Simulation summary

Compound & Space group & System & Theory & Remark & Highest Γ-point phonon frequency [1/cm] & measured \\
\hline
B3 AlP & - & - & GFN1-xTB (tight binding) & without LO-TO splitting & 369 & zone-centre TO phonon = 54.5 meV (zincblende) \\
InGaAlSb3 & Imm2 & -1% biaxial strain in the (100) plane & GGA-PBEsol & without LO-TO splitting & 320 & - \\
ScAlO3 & C2/c, #15 & - & GGA-PBEsol & without LO-TO splitting & 754 & - \\
Hg2Mg3S4Se & R3m, #160 & - & PET-MAD-S 1.6 (machine-learned potential) & without LO-TO splitting & 369 & - \\